Computed values

am-InGaZnO4, Zn atom (bonded to 4 O; 3.48 Å from the defect) at an O vacancy holding one H (charge +1; as H on metal; the missing O was bonded to 3 In; nearest metals In at 2.0 Å, In at 2.1 Å, In at 2.3 Å, Zn at 3.1 Å and In at 3.1 Å) by LAK on r²SCAN geometries (remark: such values missed their lab check; a learned potential made the glass) -> C_Q (e²qQ/h) of ⁶⁷Zn 23.4 MHz
In-Ga-Zn oxide (amorphous, 1:3:6 metal atomic ratio), Zn atom (bonded to 5 O; 3.93 Å from the defect) at an O vacancy (charge 0; the missing O was bonded to 2 Ga and 2 Zn; nearest metals Ga at 1.4 Å, Ga at 1.6 Å, Zn at 2.1 Å, Zn at 2.5 Å and Zn at 3.3 Å) by r2SCAN meta-GGA (remark: such values missed their lab check; a learned potential made the glass) -> C_Q (e²qQ/h) of ⁶⁷Zn -20.1 MHz, quadrupole asymmetry parameter η 0.23